When tetragonal BaWO4 (001) grown on orthorhombic Sr3Sn2O7 (100) is calculated with r2SCAN+rVV10 with HSE06 band edges, the valence band offset of BaWO4 with respect to Sr3Sn2O7 is -1.21 eV and the conduction band offset of BaWO4 with respect to Sr3Sn2O7 is 0.872 eV.

When tetragonal InGaAs2 (001) [zincblende (100)] grown on cubic CrN (100) is calculated with r2SCAN+rVV10 with HSE06 band edges, the valence band offset of InGaAs2 with respect to CrN is 0.681 eV and the conduction band offset of InGaAs2 with respect to CrN is -0.378 eV.

When orthorhombic P2O5 (100) grown on cubic ZnSe (110) is calculated with r2SCAN+rVV10 with HSE06 band edges, the valence band offset of P2O5 with respect to ZnSe is -4.91 eV and the conduction band offset of P2O5 with respect to ZnSe is 0.358 eV.

We ran r2SCAN+rVV10 with HSE06 band edges on monoclinic V2O5 (001) grown on orthorhombic MoO3 (100) and found that its valence band offset of V2O5 with respect to MoO3 is -0.292 eV and its conduction band offset of V2O5 with respect to MoO3 is -0.662 eV.

We ran r2SCAN+rVV10 with HSE06 band edges on Pm-3m KMgF3(110) on Cmc21 Sr2Nb2O7(010) and found that its valence band offset of KMgF3 with respect to Sr2Nb2O7 is -3.07 eV and its conduction band offset of KMgF3 with respect to Sr2Nb2O7 is 2.67 eV.

We ran r2SCAN+rVV10 with HSE06 band edges on Fm-3m Li3Sb(111) on Pn-3m SiC2N4(111) and found that its valence band offset of Li3Sb with respect to SiC2N4 is 3.54 eV and its conduction band offset of Li3Sb with respect to SiC2N4 is -0.995 eV.

We ran r2SCAN+rVV10 with HSE06 band edges on cubic Si (110) grown on orthorhombic MgSiN2 (010) and found that its valence band offset of Si with respect to MgSiN2 is 2.74 eV and its conduction band offset of Si with respect to MgSiN2 is -1.73 eV.

When tetragonal AgAlS2 (101) grown on defect chalcopyrite ZnIn2Se4 (100) is calculated with r2SCAN+rVV10 with HSE06 band edges, the valence band offset of AgAlS2 with respect to ZnIn2Se4 is 0.0742 eV and the conduction band offset of AgAlS2 with respect to ZnIn2Se4 is 1.45 eV.